{"formula": "monoclinic ZrHf2S4Se2", "sg": "C2/m", "xc": "r2SCAN+D3(BJ)", "calculated width of the largest electronic gap close to EF [eV]": 1.070, "calculated energy gap between occupied and unoccupied states [eV]": 1.070}
{"formula": "SnSi4Ge5", "sg": "R3m", "case": "neutral Ge vacancy (site 4 of 5), 30-atom cell", "xc": "LDA", "near-Fermi-level density of states (DOS, window half-width ≈ 0.4 eV) [states/eV per atom]": 0.189}
{"formula": "hexagonal GaInSSe", "sg": "P-6m2", "xc": "rVV10", "Hill shear modulus [GPa]": 15.99, "polycrystalline Young's modulus (Hill) [GPa]": 40.92, "elastic tensor component C11 [GPa]": 77.40, "elastic tensor component C12 [GPa]": 24.10}
{"formula": "triclinic indium aluminum antimonide InAl4Sb5", "sg": "P1", "case": "neutral Al vacancy defect (Vac(Al)) (site 4 of 4), 30-atom host supercell, chemical potentials taken from the elemental phases", "xc": "PBEsol", "remark": "doubtful", "defect formation energy [eV]": 1.69}